{"formula": "CsAuSe3", "sg": "No. 15", "xc": "DFT-r2SCAN", "hole Fröhlich mass [m_0]": 0.66, "Fröhlich-model mass m* of conduction electrons [m_0]": 0.37}